With GGA-PBEsol, we obtain for GaInCu2S4 in #82 (+3.6% shear, axes [001] and [110]) (remark: without LO-TO splitting) a highest phonon wavenumber at q = 0 (without LO–TO splitting) of 341 cm⁻¹.
With r²SCAN, we obtain for AgCuCl2 in #115 (remark: without LO-TO splitting) a highest phonon wavenumber at q = 0 (without LO–TO splitting) of 233 cm⁻¹.
Calculations on Ag2CaSe2 in #139 with GGA-PBEsol (remark: without LO-TO splitting) yield a highest phonon wavenumber at q = 0 (without LO–TO splitting) of 173 cm⁻¹.
Calculations on Al2In2P3As in #115 (under uniaxial strain of +3% in the [110] direction) with HSE06 (remark: without LO-TO splitting) yield a highest phonon wavenumber at q = 0 (without LO–TO splitting) of 417 cm⁻¹.
With rVV10, we obtain for 1T-TiSe2 in P-3m1 (+3.6% uniaxial strain along [11-20]) (remark: without LO-TO splitting) a highest phonon wavenumber at q = 0 (without LO–TO splitting) of 272 cm⁻¹.
With GGA-PBEsol, we obtain for TiAgKF6 in #149 (lattice fixed to that of KAgZrF6) (remark: without LO-TO splitting) a highest phonon wavenumber at q = 0 (without LO–TO splitting) of 566 cm⁻¹.
With PET-OMat-S (machine-learned potential), we obtain for Co2Si in #189 (remark: without LO-TO splitting) a highest phonon wavenumber at q = 0 (without LO–TO splitting) of 499 cm⁻¹.
With GGA-PBEsol, we obtain for W4Mo3 in R-3m (remark: without LO-TO splitting) a highest phonon wavenumber at q = 0 (without LO–TO splitting) of 241 cm⁻¹.